Simulation summary

| Compound | Space group | Case | Theory | Remark | E_form [eV atom⁻¹] |
|---|---|---|---|---|---|
| chalcopyrite AlCuS₂ | I-42d | - | N12 | - | -0.73 |
| SbSe₄Ti | C2/m | two-dimensional structure, 1L nanosheet | SevenNet-0 (machine-learned potential) | doubtful: it includes the strain energy of another functional's geometry | -0.69 |
| NbO₄V | C2/m | - | PBEsol | - | -2.56 |
| Au₄Fe | I4/mmm | - | HSE06 | doubtful: it includes the strain energy of another functional's geometry | -0.04 |
| Te2SeSO8 | Cm | - | MS2 | doubtful: it includes the strain energy of another functional's geometry | -1.07 |
| Mo₆Nb₂Ti | P-31m | - | PBEsol | - | -0.10 |
| Ge₂W | Cmcm | - | PET-OMAD-S (machine-learned potential) | - | 0.16 |
| Sb2STe2 | P2/m | - | HSE06+D3(BJ) | - | -0.15 |
| AlCo₃Ga₂Mn₃Ta₃ | Imm2 | - | r2SCAN+rVV10 | - | -0.26 |
| AuGa₃Y₃Zn₂ | P-62m | - | BEEF-vdW | - | -0.56 |
| GaLa₂Se₄Y₃ | Cm | - | PBEsol | - | -1.67 |
| CuNi₂Sn | Pmmm | - | MACE-MPA-0 (machine-learned potential) | - | -0.11 |
| InY₂Zn | P4/mmm | - | r2SCAN+SOC | - | -0.53 |
| Co6ZnCd2Si3 | Cmmm | - | r2SCAN | - | -0.13 |
| AlIr₂Mg₂ | Immm | - | optPBE-vdW | - | -0.58 |
| Ti4GaC2Se | P-6m2 | - | PBEsol | - | -1.00 |